Calculated properties

Task: estimate the LDA result for FeRu2Nb (110) [#123] (6.6-Å-thick slab).
Answer: workfunction 4.93 eV